First-principles data

| formula | symmetry | system | theory | calculated band-gap energy [eV] |
|---|---|---|---|---|
| Sr2OPo | P4/nmm | (001) surface, 9.5 Å film | HISS | 3.15 |